## ordered Cd0.125Hg0.125Zn0.75Te in Cm, no. 8, uniaxially strained by +3% along [010]
Stillinger-Weber (force field) results
volume: 30.0 Å³ per atom